unsupported (111) nanosheet comprising 6 cationic layers of m-ZrO2 (P21/c), bare
functional: r2SCAN+rVV10
remark: not checked against measurements
tensile surface stress along the 7.33 Å in-plane lattice vector (compression negative): 4.40 N/m
transverse surface stress (90° to the 7.33 Å cell axis, tensile > 0): 1.79 N/m
magnitude of the surface shear stress along the 7.33 Å cell edge: 1.36 N/m